DFT results

We ran PBE on WTeMo2O12 in I4mm, #107 (+3% (001) biaxial strain, out-of-plane dimension fixed) and found that its m_e* is 0.36 m_0. When Y2Sc2InGa2N7 in Imm2 is calculated with PBEsol (remark: doubtful), the m_e* is 0.34 m_0. We ran r2SCAN+rVV10 on BaSrZr2O6 in P4/mmm (+5.4% shear strain between [100] and [001]) and found that its m_e* is 0.50 m_0. We ran LDA on Sn3As4 in P-43m, #215 and found that its m_e* is 0.12 m_0. When a sheet of BiSbTe3 (+1.5% biaxial strain in its plane) is calculated with PBE+D3, the m_e* is 0.09 m_0. When a nanosheet of GeBiInTe4 (strained +1% along both in-plane axes) is calculated with GLLB-SC, the m_e* is 0.28 m_0. When RuO4 in C2/c, #15 (+1.6% [001] uniaxial strain) is calculated with rev-vdW-DF2, the m_e* is 2.54 m_0. We ran PBE on laffittite (AgHgAsS3) and found that its m_e* is 0.57 m_0. When KLaTi2O6 in P4/mmm, #123 ((001) plane strained biaxially by +2%) is calculated with LDA (remark: doubtful), the m_e* is 0.59 m_0. We ran TPSS on Na2PtO2 in Immm, #71 (+2.4% (001) biaxial strain, out-of-plane dimension fixed) and found that its m_e* is 0.92 m_0. We ran LDA on a nanosheet of SnPtS4 (uniaxially strained by +3% along a shortest lattice vector, transverse dimensions unchanged) and found that its m_e* is 0.51 m_0. We ran GLLB-SC on Li2SrGeS4 in I-42m, #121 ((001) plane strained biaxially by +0.8%) and found that its m_e* is 0.48 m_0.